Simulation summary

When a Ta₁₁Nb(010) slab (Cmmm, No. 65) (film thickness 13.9 Å) is calculated with HSE06 (remark: doubtful: it includes the strain energy of another functional's geometry), the surface energy per unit area is 2.6 J m-2. When a FeCo₃(100) slab (I4/mmm, No. 139) (film thickness 5.2 Å) is calculated with PBEsol, the surface energy per unit area is 2.9 J m-2. When Ga_Si (site 2 of 2) in ordered Sn₀.₂₅Si₀.₂₅Ge₀.₅ (P4̄m2, No. 115) (1/6 substitution) is calculated with HSE06 (remark: doubtful: it includes the strain energy of another functional's geometry), the substitutional energy is 0.0 eV. We ran r²SCAN+D3(BJ) on Rh_Ta (site 1 of 2) in 4Hb-tantalum(IV) sulfide (1/12 substitution) and found that its lattice parameter along the a axis is 3.347 Å, its c is 23.73 Å, its ⟨d_NN⟩ (dopant site, 6-fold coordination) is 2.410 Å and its volume change per atom is 0.077 %. When Sn_Te⁰ (3-fold site) in SnGe₄Se₃Te₂ (Cm, No. 8) (supercell size: 30 atoms, reference: pure elements) is calculated with HSE06 (remark: doubtful: it includes the strain energy of another functional's geometry), the E_f is 1.4 eV. When a NbPd(110) slab (P4/mmm, No. 123) (film thickness 11.8 Å) is calculated with r2SCAN, the surface energy per unit area is 2.3 J m-2. When a neutral Al vacancy in MgPt6Al (P4/mmm) (32-atom cell, from the pure elements) is calculated with r²SCAN+SOC, the E_f is 3.5 eV. When Rh substituting for Co in MgTaRuCo (F-43m) (1 in 8) is calculated with r2SCAN, the substitutional energy is -1.3 eV. We ran LDA on I_Te in ordered PbSe₀.₅Te₀.₅ (Pmmn, No. 59) (1/8 substitution) (remark: doubtful: it includes the strain energy of another functional's geometry) and found that its substitutional energy is -0.4 eV. We ran Hartree-Fock on Cu7IrAl8O16 (P2/m) (far pair) and found that its total magnetization of the cell is 4 μB. We ran HSE06 on Pb_Ag in silver(I) nitrate (P2₁2₁2, No. 18) (1/8 substitution) and found that its calculated largest eigenvalue gap in the neighborhood of the Fermi level is 3.305 eV and its calculated electronic gap between occupied and empty levels is 0.000 eV. We ran PET-OMat-S (machine-learned potential) on Cᵢ⁰ in SrMgCu₂ (P6₃/mmc, No. 194) (supercell size: 32 atoms, reference: pure elements) and found that its E_f is 1.9 eV. We ran BEEF-vdW on a Sr₂PtSn₆(0001) slab (P3̄m1, No. 164) (film thickness 18.0 Å) and found that its calculated E_g is 0.0 eV. We ran PBEsol on pyrochlore scandium disilicate (Fd3̄m, No. 227) and found that its average electron effective mass is 1.71 m0. When Cl_Te (site 3 of 3) in Pb₆SeTe₅ (Pmmm, No. 47) (1/10 substitution) is calculated with r2SCAN, the calculated largest eigenvalue gap in the neighborhood of the Fermi level is 0.589 eV and the calculated electronic gap between occupied and empty levels is 0.000 eV. When a 2D sheet of HfZrS₃Te (Pm, No. 6) (2-layer stack) is calculated with r²SCAN+D3(BJ), the calculated E_g^dir is 0.243 eV. When Cs₄MgAsP (R3m, No. 160) is calculated with r2SCAN, the average electron effective mass is 0.27 m0. When Ca₂CuSb (I4/mmm, No. 139) is calculated with HSE06, the average volume per atom is 26 Å3/atom. We ran r²SCAN+rVV10 on a SrMgPdSi₂(100) slab (I4̄m2, No. 119) (film thickness 4.2 Å) and found that its WF is 2.8 eV. When Ge_Mo⁰ in WMoGeSi₃ (P4/mmm, No. 123) (supercell size: 48 atoms, reference: pure elements) is calculated with r2SCAN, the E_f is 5.9 eV. We ran LDA (VWN) on Y₂Pd₁₂BiSb (I4/mmm, No. 139) (remark: doubtful: it includes the strain energy of another functional's geometry) and found that its YPd₆Sb–YPd₆Bi mixing energy (P4/mmm endmembers as reference) is 0.261 meV/atom. We ran rev-vdW-DF2 on Bi₅SbTe₈S (Cm, No. 8) and found that its formation energy from the elements is -0.2 eV per atom. When Au_Mg (site 2 of 3) in Mg₆LaCu₂ (P4/mmm, No. 123) (1/24 substitution) is calculated with PBEsol, the density of states within about 0.4 eV of the Fermi energy is 0.547 states/eV per atom. When As substituting for Sb in Mg3Pd4Sb (R-3m) (1 in 4) is calculated with r2SCAN, the density of states within about 0.4 eV of the Fermi energy is 0.295 states/eV per atom.